Computed values

crystal, symmetry, method, result
orthorhombic HfSi₂CGe₂, Imm2, GGA-PBE, heat of formation 0.12 eV per atom
MgSnGe2N4, Cm, LDA, volume per atom 13.0 Å3/atom